Simulation summary

1. outward diffusion of O at the Ru(10-11) surface, the most weakly bound atom of an adsorbed layer of 10.6 O atoms/nm² (7 per cell), with the others left on the surface, from its most stable site up to 2.15 Å deep to that on the surface: BEEF-vdW on rescaled rev-vdW-DF2 geometries (remark: not checked against measurements; a host atom moved far off its site) overall classical barrier height (ZPE excluded) 0.30 eV
2. α-cristobalite SiO2(101) surface with 4.9 single silanol groups/nm², reaction Si-O-H* + Zr(NMe2)4 → Si-O-Zr(NMe2)3* + HNMe2 (next cycle's ligand exchange; following O-H* + SiCl4 → O-SiCl3* + HCl and then O-SiCl3* + H2O → O-SiCl2(OH)* + HCl and then O-SiCl2(OH)* + H2O → O-SiCl(OH)2* + HCl and then O-SiCl(OH)2* + H2O → O-Si(OH)3* + HCl; the grafted Si is bonded to one O of the surface), 1.63 nm² supercell: rev-vdW-DF2//r2SCAN+rVV10 (remark: r2SCAN+rVV10 missed its lab check on barriers; no saddle was found; the barrier from the intact adsorbed state is unknown) effective activation barrier E_eff (maximum height of any state above any preceding state, desorption included) 0.65 eV